First-principles data

According to r2SCAN meta-GGA, AsPSiZn in Cc, No. 9 (for T = 300 K) has a lattice thermal conductivity along the a axis within a single 100 nm grain of 7.1 W/mK, a κ<sub>L</sub> ∥ b (within one 100 nm grain) of 6.4 W/mK and a c-axis κ<sub>ph</sub> within one 100 nm crystallite of 6.9 W/mK.

According to r²SCAN+rVV10, Ga<sub>2</sub>STe<sub>2</sub> in Cc, No. 9 (for T = 600 K) has a lattice thermal conductivity along the a axis within a single 100 nm grain of 0.66 W/mK, a κ<sub>L</sub> ∥ b (within one 100 nm grain) of 0.59 W/mK and a c-axis κ<sub>ph</sub> within one 100 nm crystallite of 0.91 W/mK.

At the r2SCAN meta-GGA level, Au<sub>2</sub>LaO<sub>16</sub>S<sub>4</sub> in C2/m, No. 12 (for T = 600 K) shows a lattice thermal conductivity along the a axis within a single 100 nm grain of 0.76 W/mK, a κ<sub>L</sub> ∥ b (within one 100 nm grain) of 1.6 W/mK and a c-axis κ<sub>ph</sub> within one 100 nm crystallite of 0.75 W/mK.

At the r2SCAN meta-GGA level, HgAl2S4 in I-4 (at 300 K) shows a lattice thermal conductivity along the a axis within a single 100 nm grain of 1.5 W/mK, a κ<sub>L</sub> ∥ b (within one 100 nm grain) of 1.5 W/mK and a c-axis κ<sub>ph</sub> within one 100 nm crystallite of 1.8 W/mK.

According to r2SCAN meta-GGA, BaGaGeH in P3m1, No. 156 (for T = 600 K) has a lattice thermal conductivity along the a axis within a single 100 nm grain of 3.1 W/mK, a κ<sub>L</sub> ∥ b (within one 100 nm grain) of 3.1 W/mK and a c-axis κ<sub>ph</sub> within one 100 nm crystallite of 2.1 W/mK.

According to r²SCAN+U, UVO5 in Pbcm (at 300 K) has a lattice thermal conductivity along the a axis within a single 100 nm grain of 7.2 W/mK, a κ<sub>L</sub> ∥ b (within one 100 nm grain) of 2.5 W/mK and a c-axis κ<sub>ph</sub> within one 100 nm crystallite of 5.0 W/mK.

According to r²SCAN+U, CdCo<sub>2</sub>F<sub>8</sub>Zn in Cmmm, No. 65 (for T = 300 K) has a lattice thermal conductivity along the a axis within a single 100 nm grain of 2.9 W/mK, a κ<sub>L</sub> ∥ b (within one 100 nm grain) of 3.2 W/mK and a c-axis κ<sub>ph</sub> within one 100 nm crystallite of 4.3 W/mK.

At the r²SCAN+U level, Ge<sub>2</sub>O<sub>7</sub>V<sub>2</sub> in C2/c, No. 15 (for T = 600 K) shows a lattice thermal conductivity along the a axis within a single 100 nm grain of 2.1 W/mK, a κ<sub>L</sub> ∥ b (within one 100 nm grain) of 2.4 W/mK and a c-axis κ<sub>ph</sub> within one 100 nm crystallite of 2.4 W/mK.